DFT results

crystal & case & theory & remark & result \\
\hline
a-InGaZnO (In:Ga:Zn = 1:3:2) & 36 Ga atoms, defect-free, quenched sample 6 & r2SCAN with semicore states & such values missed their lab check; a learned potential made the glass & mean absolute C_Q(⁷¹Ga) (all sites) 17.6 MHz; ⟨abs(C_Q)⟩ of ⁷¹Ga over the 26 sites with 4 Ga–O bonds each 18.2 MHz; ⟨abs(C_Q)⟩ of ⁷¹Ga over the 10 sites with 5 Ga–O bonds each 16.2 MHz \\
a-InGaZnO (In:Ga:Zn = 2:1:3) & Zn atom (bonded to 4 O; 3.54 Å from the defect) at an O vacancy (charge +2; the missing O was bonded to 1 Ga and 3 Zn; nearest metals Zn at 2.3 Å, Zn at 2.4 Å, Zn at 2.6 Å, Ga at 3.0 Å and Zn at 3.4 Å) & r²SCAN & not checked against measurements; a learned potential made the glass; without the cell's charged background, about 0.2 eV higher per unit of positive charge; with the core hole its sign may differ & ΔEB(Zn 1s, initial state) with respect to the pristine-film Zn average 0.10 eV; Zn 1s binding energy shift in the initial-state approximation, relative to the same atom without the defect -0.16 eV \\